Simulation summary

[LDA (VWN)] Ti6CoCuRh4 (space group I4/mmm): density of states N(E) averaged over approximately E_F ± 0.4 eV = 1.252 states/eV per atom, spin polarization near the Fermi level = 2.97 %, largest local spin magnetic moment μ_spin = 0.504 Bohr magnetons